[r2SCAN+rVV10] hexagonal Sc6FeAs2(10-10) surface (space group P-62m): work function = 3.23 eV
[r2SCAN+rVV10] trigonal ScTe2(0001) surface (space group P-3m1): work function = 5.99 eV
[r2SCAN] trigonal Lu2Pd3Ga(11-20) surface (space group P-3m1): work function = 3.69 eV
[r2SCAN] trigonal NaSc2S3(10-13) surface (space group P-3m1): work function = 2.73 eV
[r2SCAN] tetragonal MnPd4Au3(112) surface (space group I4/mmm): work function = 4.81 eV
[r2SCAN] orthorhombic Li2La2Si3(111) surface (space group Cmcm): work function = 2.80 eV
[r2SCAN] orthorhombic CaRhSi2(131) surface (space group Cmcm): work function = 4.03 eV
[r2SCAN] Heusler Co2ZrSn (space group Fm-3m), (210) surface: work function = 3.88 eV
[r2SCAN+rVV10] tetragonal Li4HgBi3(103) surface (space group P4/mmm): work function = 3.94 eV
[r2SCAN] orthorhombic Hf3ZnO(150) surface (space group Cmcm): work function = 3.74 eV
[r2SCAN] hexagonal Zr5Si3B(10-11) surface (space group P63/mcm): work function = 3.20 eV
[r2SCAN] trigonal Hf6CN2(2-1-11) surface (space group P-31m): work function = 4.04 eV
[r2SCAN] rhombohedral Tb2RhAl3(20-25) surface (space group R-3m): work function = 3.43 eV
[r2SCAN] Mo3Os2C (space group P4132), (310) surface: work function = 4.60 eV
[r2SCAN] MgZr5Ru6 (space group P-3m1), (01-12) surface: work function = 3.69 eV
[r2SCAN] monoclinic TiNb5(310) surface (space group C2/m): work function = 4.56 eV
[r2SCAN] tetragonal Nd2Rh2Pd4B(111) surface (space group P4/mmm): work function = 3.74 eV
[r2SCAN+rVV10] orthorhombic Sr3Pd3Sn(170) surface (space group Cmcm): work function = 2.67 eV
[r2SCAN] PtTe5 (space group P2/m), (001) surface: work function = 4.50 eV
[r2SCAN] orthorhombic Sc3IrSi3(312) surface (space group Pnma): work function = 4.02 eV
[r2SCAN] cubic Zr3Hg(321) surface (space group Pm-3n): work function = 3.50 eV
[r2SCAN] orthorhombic Ca3Ag2Sn3(010) surface (space group Cmcm): work function = 3.24 eV
[r2SCAN] ZrTi2 (space group P6/mmm), (11-20) surface: work function = 4.12 eV
[r2SCAN+rVV10] tetragonal ZnSiBi2(102) surface (space group I-42d): work function = 4.23 eV